Simulation summary

Hf2Ge in I4/mcm, tetragonal, structure optimized with r2SCAN | PBEsol | product of bulk resistivity and electron mean free path for current along a, with constant mean free path 29.5 ×10⁻¹⁶ Ω m² | ρλ along the c axis at constant λ 10.5 ×10⁻¹⁶ Ω m² | ρλ product (constant mean free path, from the direction-averaged conductivity) 18.4 ×10⁻¹⁶ Ω m²
SrRh2As2 in I4/mmm, tetragonal, structure optimized with r2SCAN | PBEsol | product of bulk resistivity and electron mean free path for current along a, with constant mean free path 14.5 ×10⁻¹⁶ Ω m² | ρλ along the c axis at constant λ 15.3 ×10⁻¹⁶ Ω m² | ρλ product (constant mean free path, from the direction-averaged conductivity) 14.7 ×10⁻¹⁶ Ω m²